Task: estimate the DFT-PBEsol result for an adsorbed Mo monomer on Cl-modified Cu(111) (¼ ML Cl) (remark: not checked against measurements; the adatom is metastable, as it's lower once it enters or rearranges the surface; it may sink or react before it hops; functionals disagree on its spin; the added element's arrangement is assumed).
Answer: minimum activation energy for surface diffusion by hopping 0.347 eV

Task: estimate the DFT-PBEsol result for a single Co adatom on Ta(110) with 0.25 ML Sn substituted into the top layer (remark: not checked against measurements; functionals disagree on its spin; the added element's arrangement is assumed).
Answer: minimum activation energy for surface diffusion by hopping 1.329 eV and adatom–surface atom exchange barrier, Eex 0.603 eV

Q: What does RPBE give for a single Cu adatom on Mo(110) with Ga in a quarter of its top layer (remark: not checked against measurements; the added element's arrangement is assumed)?
A: The minimum activation energy for surface diffusion by hopping is 0.432 eV and the adatom–surface atom exchange barrier, Eex is 0.972 eV.

Q: What does DFT-PBEsol give for a single Mo adatom on Ru(0001) with 0.25 ML Ge substituted into the top layer (remark: not checked against measurements; the added element's arrangement is assumed)?
A: The minimum activation energy for surface diffusion by hopping is 0.609 eV and the adatom–surface atom exchange barrier, Eex is 1.047 eV.